When the Zr<sub>i</sub> defect in monoclinic O<sub>2</sub>Zr (charge +1, spin 1/2, about C1 symmetry, nucleus: Zr with 7 O at 2.05 to 2.28 Å, 5.32 Å from the atom with the most spin) is calculated with r²SCAN on HSE06 geometries (remark: not checked against measurements), the ⁹¹Zr nuclear quadrupole coupling constant (NQCC) is -27.0 MHz.
When the La<sub>Hf</sub> defect in HfO<sub>4</sub>Zr [Pc, #7] (polar orthorhombic phase, Hf and Zr in alternate (001) planes, charge 0, spin 1/2, about C1 symmetry, nucleus: Zr with 7 O at 2.05 to 2.23 Å, 3.18 Å from the atom with the most spin) is calculated with HSE06 (remark: a lower, rearranged state exists; the defect's images may have set the spin's place), the ⁹¹Zr nuclear quadrupole coupling constant (NQCC) is 18.2 MHz, the asymmetry parameter of the electric-field-gradient (EFG) tensor is 0.60, the spin-up minus spin-down electron count in the atom's Voronoi cell is -0.006 electrons, the spin-up minus spin-down s occupation in the atom's PAW sphere is -0.001 electrons and the d-orbital spin population in the atom's PAW sphere is -0.005 electrons.